First-principles data

LAK + Boltzmann transport with a constant relaxation time predicts that Bi1 Ni2 Y5 (I4/mcm, no. 140) (geometry optimized at the r²SCAN level) (remark: the same calculation in r2SCAN missed its lab check on Hall coefficients for a constant mean free path) has an ordinary Hall effect (OHE) coefficient in a weak a-axis magnetic field at 295 K (negative for electrons) of 9.05 ×10⁻¹⁰ m³/C, a R_H (ordinary, B → 0, B ∥ c, T = 295 K, negative if electron-like) of -6.57 ×10⁻¹⁰ m³/C and a directionally averaged low-field Hall coefficient R_0 at T = 295 K of 3.85 ×10⁻¹⁰ m³/C.

PBEsol + Boltzmann transport with a constant relaxation time gives Ga9 Ni13 (C2/m, no. 12) (crystal structure from r²SCAN, cell edges b, c, a in order of increasing length) (remark: the same calculation in r2SCAN missed its lab check on Hall coefficients for a constant mean free path) a directionally averaged low-field Hall coefficient R_0 at T = 295 K of -0.069 ×10⁻¹⁰ m³/C.